Calculated properties

Q: What does harmonic transition-state theory on rev-vdW-DF2 give for acac* → CH3C(O)CHC(CH2)O* + H* on the Pt(111) surface (acac: acetylacetonate) (remark: this method missed its lab check on barriers)?
A: The log10(k_f/s⁻¹) at 200 °C is 6.9, the log10(k_f/s⁻¹) at 300 °C is 8.1, the log10(k_f/s⁻¹) at 400 °C is 8.9 and the log10 of the reverse rate constant in s⁻¹ at 300 °C, per site at unit coverages is 4.6.

Task: estimate the harmonic transition-state theory on optB88-vdW//rev-vdW-DF2 result for the surface reaction Mo(CH2CHCH2)4_ads → Mo(CH2CHCH2)3(CH2CHCH)_ads + H_ads on single-crystal Mo(110) (remark: the same calculation in rev-vdW-DF2 missed its lab check on barriers; the barrier may be too low, as DFT didn't follow the whole path).
Answer: log10(k_f/s⁻¹) at 200 °C 7.1, log10(k_f/s⁻¹) at 300 °C 8.1, log10(k_f/s⁻¹) at 400 °C 8.8, log10 of the reverse rate constant in s⁻¹ at 300 °C, per site at unit coverages -28.0 and log10 γ at 300 °C, γ = reaction probability per gas-surface collision 0.0

Task: estimate the harmonic transition-state theory on optB88-vdW//rev-vdW-DF2 result for the reaction cyclo[CH(SiCl)CHCHCHCH]* → cyclo[CH(Si)CHCHCHCH]* + Cl* on Mo/Si-terminated tetragonal MoSi2(110) (remark: the same calculation in rev-vdW-DF2 missed its lab check on barriers; the saddle is mainly another motion than the bond's breaking).
Answer: log10(k_f/s⁻¹) at 200 °C 8.1, log10(k_f/s⁻¹) at 300 °C 9.1, log10(k_f/s⁻¹) at 400 °C 9.8 and log10 of the reverse rate constant in s⁻¹ at 300 °C, per site at unit coverages 8.8

Task: estimate the harmonic transition-state theory on rev-vdW-DF2 result for the dissociation of adsorbed Al(CH3CH(CH2)CH3)2 into adsorbed Al(CH3CH(CH2)CH3) and CH3CH(CH2)CH3 on Al/Rh-terminated RhAl(110) (remark: this method missed its lab check on barriers).
Answer: log10(k_f/s⁻¹) at 200 °C 8.2, log10(k_f/s⁻¹) at 300 °C 9.0, log10(k_f/s⁻¹) at 400 °C 9.5 and log10 of the reverse rate constant in s⁻¹ at 300 °C, per site at unit coverages 9.1

Q: What does harmonic transition-state theory on optB88-vdW//rev-vdW-DF2 give for the reaction MoO2(NH3)Cl* → MoO2Cl* + NH3* on Mo/N-terminated β-Mo2N(001) (remark: the same calculation in rev-vdW-DF2 missed its lab check on barriers; DFT didn't follow the whole path)?
A: The log10(k_f/s⁻¹) at 200 °C is 10.9, the log10(k_f/s⁻¹) at 300 °C is 11.2 and the log10(k_f/s⁻¹) at 400 °C is 11.4.

Task: estimate the harmonic transition-state theory on r2SCAN+rVV10//rev-vdW-DF2 result for the surface reaction CCF3_ads → CCF2_ads + F_ads on single-crystal Ir(111) (remark: the same calculation in rev-vdW-DF2 missed its lab check on barriers).
Answer: log10(k_f/s⁻¹) at 200 °C 0.5, log10(k_f/s⁻¹) at 300 °C 2.7, log10(k_f/s⁻¹) at 400 °C 4.2 and log10 of the reverse rate constant in s⁻¹ at 300 °C, per site at unit coverages 6.0

Task: estimate the harmonic transition-state theory on r2SCAN+rVV10//rev-vdW-DF2 result for the reaction CCHCHCHC* → CHCHCHC* + C* on Si-terminated Mo3Si(110) (remark: the same calculation in rev-vdW-DF2 missed its lab check on barriers; the barrier may be too low, as DFT didn't follow the whole path).
Answer: log10(k_f/s⁻¹) at 200 °C -2.9, log10(k_f/s⁻¹) at 300 °C -0.1, log10(k_f/s⁻¹) at 400 °C 1.9 and log10 of the reverse rate constant in s⁻¹ at 300 °C, per site at unit coverages 5.8

Q: What does harmonic transition-state theory on r2SCAN+rVV10//rev-vdW-DF2 give for the splitting of CHCCH* into CHC* and CH* on the RuAl(100) surface with aluminum as the outermost layer (remark: the same calculation in rev-vdW-DF2 missed its lab check on barriers)?
A: The log10(k_f/s⁻¹) at 200 °C is -1.1, the log10(k_f/s⁻¹) at 300 °C is 1.2, the log10(k_f/s⁻¹) at 400 °C is 2.9 and the log10 of the reverse rate constant in s⁻¹ at 300 °C, per site at unit coverages is 9.6.

Q: What does harmonic transition-state theory on r2SCAN+rVV10//rev-vdW-DF2 give for H abstraction from adsorbed AlH3(N(CH3)3), giving AlH2(N(CH3)3)* + H*, on Al-terminated Al3Ti(110) (remark: the same calculation in rev-vdW-DF2 missed its lab check on barriers)?
A: The log10(k_f/s⁻¹) at 200 °C is 13.0, the log10(k_f/s⁻¹) at 300 °C is 13.0, the log10(k_f/s⁻¹) at 400 °C is 13.1, the log10 of the reverse rate constant in s⁻¹ at 300 °C, per site at unit coverages is 11.2 and the log10 γ at 300 °C, γ = reaction probability per gas-surface collision is 0.0.

Q: What does harmonic transition-state theory on r2SCAN+rVV10//rev-vdW-DF2 give for the surface reaction RuI2_ads → RuI_ads + I_ads on single-crystal Ru(0001) (remark: the same calculation in rev-vdW-DF2 missed its lab check on barriers)?
A: The log10(k_f/s⁻¹) at 200 °C is 11.7, the log10(k_f/s⁻¹) at 300 °C is 11.8 and the log10(k_f/s⁻¹) at 400 °C is 11.9.

Q: What does harmonic transition-state theory on RPBE//rev-vdW-DF2 give for the reaction Ni(cyclo[CCHCHCHCH])(CH2CHCH2)* → Ni(CH2CHCH2)* + cyclo[CCHCHCHCH]* on Ni-terminated δ-Ni2Si(100) (axes b < a < c)?
A: The log10(k_f/s⁻¹) at 200 °C is 7.9, the log10(k_f/s⁻¹) at 300 °C is 8.8, the log10(k_f/s⁻¹) at 400 °C is 9.4 and the log10 of the reverse rate constant in s⁻¹ at 300 °C, per site at unit coverages is 11.8.

Q: What does harmonic transition-state theory on rev-vdW-DF2 give for the surface reaction NH2* + O* ⟶ NH* + OH* on the N/Ti-terminated TiN(100) slab (remark: this method missed its lab check on barriers)?
A: The base-10 logarithm of the per-site forward rate constant in s⁻¹ at 200 °C and unit coverages is 6.8, the base-10 logarithm of the per-site forward rate constant in s⁻¹ at 300 °C and unit coverages is 7.7, the base-10 logarithm of the per-site forward rate constant in s⁻¹ at 400 °C and unit coverages is 8.3 and the log10 of the reverse rate constant in s⁻¹ at 300 °C, per site at unit coverages is 12.7.

Task: estimate the harmonic transition-state theory on optB88-vdW//rev-vdW-DF2 result for TaH3* → TaH2* + H* on the Si-terminated TaSi2(10-12) surface (remark: the same calculation in rev-vdW-DF2 missed its lab check on barriers; the surface itself rearranges).
Answer: log10(k_f/s⁻¹) at 200 °C 8.5, log10(k_f/s⁻¹) at 300 °C 9.3, log10(k_f/s⁻¹) at 400 °C 9.9 and log10 of the reverse rate constant in s⁻¹ at 300 °C, per site at unit coverages 9.5

Q: What does harmonic transition-state theory on rev-vdW-DF2 give for the reaction Co(tmeda)Cl2* → Co(CH3N(CH2)CH2CH2N(CH3)CH3)Cl2* + H* on Si-terminated CoSi2(111) (tmeda: tetramethylethylenediamine) (remark: this method missed its lab check on barriers)?
A: The log10(k_f/s⁻¹) at 200 °C is 3.9, the log10(k_f/s⁻¹) at 300 °C is 5.4, the log10(k_f/s⁻¹) at 400 °C is 6.5, the log10 of the reverse rate constant in s⁻¹ at 300 °C, per site at unit coverages is 3.2 and the log10 γ at 300 °C, γ = reaction probability per gas-surface collision is 0.0.

Task: estimate the harmonic transition-state theory on rev-vdW-DF2 result for the reaction CCHCHCHCO* + O* → CCHCCHCO* + OH* on Co(0001) (remark: this method missed its lab check on barriers).
Answer: base-10 logarithm of the per-site forward rate constant in s⁻¹ at 200 °C and unit coverages 0.0, base-10 logarithm of the per-site forward rate constant in s⁻¹ at 300 °C and unit coverages 2.3, base-10 logarithm of the per-site forward rate constant in s⁻¹ at 400 °C and unit coverages 4.0 and log10 of the reverse rate constant in s⁻¹ at 300 °C, per site at unit coverages 4.8

Task: estimate the harmonic transition-state theory on r2SCAN+rVV10//rev-vdW-DF2 result for dissociation of adsorbed SiICH2CHCH2 into adsorbed SiCH2CHCH2 and an adsorbed I atom on Si-terminated MnP-type RhSi(011) (axes b < a < c) (remark: the same calculation in rev-vdW-DF2 missed its lab check on barriers).
Answer: log10(k_f/s⁻¹) at 200 °C 9.7, log10(k_f/s⁻¹) at 300 °C 10.2, log10(k_f/s⁻¹) at 400 °C 10.6 and log10 of the reverse rate constant in s⁻¹ at 300 °C, per site at unit coverages 9.1

Q: What does harmonic transition-state theory on r2SCAN+rVV10//rev-vdW-DF2 give for C54-TiSi2(111), Si-terminated: cyclo[CH(SiI2)CHCHCHCH]* → cyclo[CH(SiI)CHCHCHCH]* + I* (remark: the same calculation in rev-vdW-DF2 missed its lab check on barriers)?
A: The log10(k_f/s⁻¹) at 200 °C is 11.5, the log10(k_f/s⁻¹) at 300 °C is 11.7, the log10(k_f/s⁻¹) at 400 °C is 11.8 and the log10 of the reverse rate constant in s⁻¹ at 300 °C, per site at unit coverages is 10.0.

Q: What does harmonic transition-state theory on r2SCAN+rVV10//rev-vdW-DF2 give for CH3* → CH2* + H* on Ru/Si-terminated RuSi(110) with the CsCl structure (remark: the same calculation in rev-vdW-DF2 missed its lab check on barriers)?
A: The log10(k_f/s⁻¹) at 200 °C is 6.4, the log10(k_f/s⁻¹) at 300 °C is 7.3, the log10(k_f/s⁻¹) at 400 °C is 8.0 and the log10 of the reverse rate constant in s⁻¹ at 300 °C, per site at unit coverages is 10.0.

Task: estimate the harmonic transition-state theory on r2SCAN+rVV10//rev-vdW-DF2 result for the surface reaction CFC(O)O_ads → CC(O)O_ads + F_ads on single-crystal Rh(211) (remark: the same calculation in rev-vdW-DF2 missed its lab check on barriers; the slab's lower magnetic state isn't used).
Answer: log10(k_f/s⁻¹) at 200 °C 6.6, log10(k_f/s⁻¹) at 300 °C 7.8, log10(k_f/s⁻¹) at 400 °C 8.7 and log10 of the reverse rate constant in s⁻¹ at 300 °C, per site at unit coverages -3.2

Task: estimate the harmonic transition-state theory on rev-vdW-DF2 result for the reaction CH3CH2CH2* → CH3CH2CH* + H* on Al-terminated Al3Ta(110) (remark: this method missed its lab check on barriers).
Answer: log10(k_f/s⁻¹) at 200 °C -2.3, log10(k_f/s⁻¹) at 300 °C 0.3, log10(k_f/s⁻¹) at 400 °C 2.2 and log10 of the reverse rate constant in s⁻¹ at 300 °C, per site at unit coverages 4.7

Q: What does harmonic transition-state theory on RPBE//rev-vdW-DF2 give for the dissociation of adsorbed CH3N into adsorbed CH2N and H on the Co/Si-terminated CoSi(100) surface?
A: The log10(k_f/s⁻¹) at 200 °C is 5.5, the log10(k_f/s⁻¹) at 300 °C is 6.7, the log10(k_f/s⁻¹) at 400 °C is 7.6 and the log10 of the reverse rate constant in s⁻¹ at 300 °C, per site at unit coverages is 10.3.

Task: estimate the harmonic transition-state theory on r2SCAN+rVV10//rev-vdW-DF2 result for the reaction (EtCp)* → cyclo[C(CHCH3)CHCHCHCH]* + H* on Al/Ni-terminated NiAl(110) (remark: the same calculation in rev-vdW-DF2 missed its lab check on barriers).
Answer: log10(k_f/s⁻¹) at 200 °C 5.8, log10(k_f/s⁻¹) at 300 °C 7.0, log10(k_f/s⁻¹) at 400 °C 7.9 and log10 of the reverse rate constant in s⁻¹ at 300 °C, per site at unit coverages 7.5

Task: estimate the harmonic transition-state theory on RPBE//rev-vdW-DF2 result for the surface reaction WO3_ads → WO2_ads + O_ads on single-crystal W(110).
Answer: log10(k_f/s⁻¹) at 200 °C 2.2, log10(k_f/s⁻¹) at 300 °C 3.9, log10(k_f/s⁻¹) at 400 °C 5.1, log10 of the reverse rate constant in s⁻¹ at 300 °C, per site at unit coverages -2.7 and log10 γ at 300 °C, γ = reaction probability per gas-surface collision 0.0

Q: What does harmonic transition-state theory on rev-vdW-DF2 give for the reaction CuI* + H* → Cu* + HI* on Al-terminated θ-CuAl2(001) (remark: this method missed its lab check on barriers; a lower path, on which other bonds change too, may exist; only an estimate, as no saddle converged)?
A: The base-10 logarithm of the per-site forward rate constant in s⁻¹ at 200 °C and unit coverages is -6.1, the base-10 logarithm of the per-site forward rate constant in s⁻¹ at 300 °C and unit coverages is -2.8 and the base-10 logarithm of the per-site forward rate constant in s⁻¹ at 400 °C and unit coverages is -0.4.

Q: What does harmonic transition-state theory on rev-vdW-DF2 give for the dissociation of adsorbed Al(C2H5)I2 into adsorbed Al(C2H5)I and I on the Al/Sc-terminated Al3Sc(111) surface (remark: this method missed its lab check on barriers)?
A: The log10(k_f/s⁻¹) at 200 °C is 11.1, the log10(k_f/s⁻¹) at 300 °C is 11.3, the log10(k_f/s⁻¹) at 400 °C is 11.5, the log10 of the reverse rate constant in s⁻¹ at 300 °C, per site at unit coverages is 10.5 and the log10 γ at 300 °C, γ = reaction probability per gas-surface collision is 0.0.

Task: estimate the harmonic transition-state theory on RPBE//rev-vdW-DF2 result for the reaction Al(CH3)2BrCl* → Al(CH3)BrCl* + CH3* on Al-terminated γ-TiAl(110) (remark: a lower path, on which other bonds change too, may exist).
Answer: log10(k_f/s⁻¹) at 200 °C 1.9, log10(k_f/s⁻¹) at 300 °C 3.8, log10(k_f/s⁻¹) at 400 °C 5.1 and log10 of the reverse rate constant in s⁻¹ at 300 °C, per site at unit coverages 2.5